Computed values

CuLiO (space group I4/mmm) was studied in r²SCAN, where its mean energy of the longitudinal polar phonons equals 67 meV, its electronic permittivity behind the polarons equals 5.43 and its static permittivity behind the polarons equals 7.9.